Within r²SCAN+rVV10, a surface O atom (bonded to 3 Al, and to Hf of the adsorbate; 1.9 Å below the adsorbate-free surface's top heavy atom) beside intact adsorbed Hf(OiPr)4 on OH-terminated amorphous Al2O3 (7.2 OH nm⁻²) (coverage 0.45 per nm²) (remark: one small patch, and a learned potential made the glass; the surface is metastable, as it has a lower form) is found to have a shortest O-Al bond distance of 1.78 Å, a max. O-Al bond distance of 1.85 Å and a substrate–adsorbate bond distance d(O–Hf) of 2.81 Å.